DFT results

At the a hydrogen-like model (on r2SCAN's band mass) level, the Br interstitial in PdGe64 (R-3m) (remark: a hydrogen-like estimate) shows a donor ionization energy of 0.00 eV and a depth ΔE of the deepest defect level from the closer of Ec and Ev of 0.00 eV. According to r2SCAN, LiSc2GaO (P4/mmm) has an atomic volume of 14.9 Å³/atom.